DFT results

Calculations on ordered MgSi0.5Ge0.5O3 (Cm, no. 8) with PBE yield a mean Si NN distance of 1.642 angstrom and a mean Ge NN distance of 1.740 angstrom. Calculations on Ge5Si2C5 (Pm, no. 6) with r²SCAN yield a mean Si NN distance of 1.897 angstrom. With PBE, we obtain for SiGe5C4 (Cm) a mean Si NN distance of 2.376 angstrom and a mean Ge NN distance of 2.050 angstrom.